According to DFT-LDA, Mg2Ge2AsP3 in C2 has a formation energy referenced to the I-42d phases of MgGeP2 and MgGeAs2 of 1.490 meV atom⁻¹.